First-principles data

r2SCAN meta-GGA predicts that an ordered alloy with carbon at a site fraction x = 1/8 on the nitrogen sublattice of AlN (P63mc) (wurtzite structure, neutral Al8N7C cell of symmetry Cm, in shear on (10-10) along [-12-10], other stresses relaxed) (remark: the cell distorts with no load, and only one orientation of that was followed) has a distance between the Al-N neighbours that the load stretches most (at 0% shear strain) of 1.895 Å, a distance between the Al-N neighbours that the load stretches most (at 1.4% shear strain) of 1.900 Å, a distance between the Al-N neighbours that the load stretches most (at 3.5% shear strain) of 1.907 Å, a distance between the Al-N neighbours that the load stretches most (at 7% shear strain) of 1.917 Å, a distance between the Al-N neighbours that the load stretches most (at 10.5% shear strain) of 1.928 Å and a distance between the Al-N neighbours that the load stretches most (at 14% shear strain) of 1.938 Å.